Simulation summary

DD-RSH-CAM run on β-InCl (Cmcm) finished: calculated Eg^dir = 2.487 eV
DFT-HSE06 run on orthorhombic Ba₂CdO₃ (Immm, orthorhombic) finished: cell volume per atom = 18.2 Å^3/atom
DFT-HSE06 run on tetragonal LuYInGa (P4mm, tetragonal) (remark: doubtful) finished: average DOS within approximately ±0.2 eV of the Fermi level = 0.362 states/eV per atom, Fermi velocity averaged over the Fermi surface = 6.371 10⁵ m/s
DFT-r2SCAN run on BaMg5P4 (P-3m1) finished: cell volume per atom = 22.2 Å^3/atom
DFT-PBEsol run on orthorhombic SrYSi₂ (Amm2, orthorhombic) finished: polycrystalline longitudinal sound velocity = 5.535 km/s, transverse elastic wave velocity in the polycrystal = 3.335 km/s, Debye temperature from elastic constants = 382.4 K
GFN1-xTB (tight binding) run on orthorhombic Al₃BP₂As₂ (Pmm2, orthorhombic) finished: Debye temperature from elastic constants = 394.3 K
DFT-HSE06 run on orthorhombic InGa₂AlAs₄ (Pmm2, orthorhombic), +1.6% biaxial strain in the (100) plane finished: cell volume per atom = 24.8 Å^3/atom
DFT-r2SCAN run on InGa5P3Sb3 (P3m1), -3% biaxial strain in the (11-20) plane, other dimensions held finished: strain energy = 23.75 meV per atom, average in-plane normal stress (+ tensile, − compressive) = -5.248 GPa
DFT-r2SCAN run on Au2HgSnSSe3 (Cm) finished: cell volume per atom = 27.1 Å^3/atom
HSEsol run on cubic TiMnRhPb (F4̄3m, cubic) (remark: doubtful) finished: calculated Eg^dir = 1.018 eV
PET-MAD-S 1.6 (machine-learned potential) run on rhombohedral Na₂Li₂BaP₂ (R3̄m, rhombohedral) finished: heat of formation = -0.83 eV/atom
WC run on TaMoW2 (P2/m) finished: calculated band gap Eg = 0.00 eV